Simulation summary

ScGe in C2/c, monoclinic, As-for-Ge substitution (AsGe), 1 out of 14 by DFT (PBEsol) → density of states within about 0.4 eV of the Fermi energy 0.496 states/eV per atom
Sc₃PdNi₂ in P4/mmm, tetragonal by PET-OMat-S (machine-learned potential) → cell volume per atom 16.6 A^3/atom
Ti₄VGe₃ in C2/c, monoclinic, Mn-for-vanadium substitution (Mn(V)), 1 out of 4 by DFT (PBEsol) → density of states within about 0.4 eV of the Fermi energy 0.854 states/eV per atom
Zr₃Ni₈Al in Cm, monoclinic, neutral vacant Ni site (VNi) (site 1 of 4), simulation box of 36 atoms by r2SCAN meta-GGA → density of states within about 0.4 eV of the Fermi energy 0.732 states/eV per atom
TaNb₂WMo₄ in P2/m, monoclinic by HSE06 hybrid DFT → E_f -0.09 eV atom⁻¹
Sc₇TaAg₄Zn₄ in I4/mmm, tetragonal, short dopant–dopant distance by DFT (PBEsol) → density of states within about 0.4 eV of the Fermi energy 0.898 states/eV per atom, pair interaction energy (negative = attractive) -0.322 eV
CrN in I4/m, W substituting for Cr, 1 in 12 by HSE12 (remark: doubtful: the cell isn't fully relaxed) → density of states within about 0.4 eV of the Fermi energy 0.217 states/eV per atom
RbSnInCl₆ in P312, trigonal, (11-20) surface plane, t_film = 3.5 Å by optB88-vdW → electron affinity χ 3.93 eV
ZnInPS in R3m by DFT (PBEsol) → E_f -0.45 eV atom⁻¹
TiRhPtZn in I-4m2, tetragonal, (100) surface plane, t_film = 10.0 Å by HISS → density of states within about 0.2 eV of the Fermi energy 0.511 states/eV per atom
rhombohedral BaTiO₃, Pb-for-Ti substitution (PbTi), 1 out of 7 by rMS-RPBEl (remark: doubtful: it includes the strain energy of another functional's geometry) → ΔE_sub 7.56 eV
CaMn2As2 in P-3m1, P substituting for As, 1 in 12 by r2SCAN+rVV10 → total spin magnetic moment of the cell 0.000 Bohr magnetons, largest atomic spin magnetic moment 4.152 Bohr magnetons